rutile GeO2 (P42/mnm) with Mo on 2.08% of the Ge sites (7.5×10²⁰ cm⁻³) (periodic array of neutral dopants, at the undoped r2SCAN lattice, no spin-orbit coupling) was studied in DFT (r2SCAN) (remark: not checked against measurements), where its Ω_cell × rms electron–dopant matrix element Mkk′ for k and k′ 0.62 Å⁻¹ apart at 1.07 eV from the band edge equals 38 eV Å³.